{"compound": "NbCa3O6", "space_group": "R-3", "method": "r2SCAN", "net magnetization [μ_B/atom]": 0.10}
{"compound": "GaCu2Zr2", "space_group": "Immm", "method": "r2SCAN", "net magnetization [μ_B/atom]": 0.23}
{"compound": "AgRhIrO6", "space_group": "P-31c", "method": "r2SCAN", "net magnetization [μ_B/atom]": 0.00}
{"compound": "CoCr2SeS3", "space_group": "Imm2", "method": "r2SCAN", "net magnetization [μ_B/atom]": 0.43}
{"compound": "Cu3Pb3Sr3O8Cl", "space_group": "Pm", "method": "r2SCAN+rVV10", "net magnetization [μ_B/atom]": 0.00}
{"compound": "CuOsF7", "space_group": "Imma", "method": "r2SCAN+U", "net magnetization [μ_B/atom]": 0.00}
{"compound": "BiLa3N", "space_group": "P6_3/mmc", "method": "r2SCAN+rVV10", "net magnetization [μ_B/atom]": 0.11}
{"compound": "Pd4ZrMg5", "space_group": "P4/mmm", "method": "r2SCAN", "net magnetization [μ_B/atom]": 0.00}
{"compound": "NiTa8C4S8", "space_group": "R-3m", "method": "r2SCAN", "net magnetization [μ_B/atom]": 0.08}
{"compound": "TiSrH5", "space_group": "Pnma", "method": "r2SCAN", "net magnetization [μ_B/atom]": 0.00}
{"compound": "Ga5Cu2Ti5", "space_group": "C2/m", "method": "r2SCAN", "net magnetization [μ_B/atom]": 0.00}
{"compound": "GaNi2Co2", "space_group": "R-3m", "method": "r2SCAN", "net magnetization [μ_B/atom]": 0.00}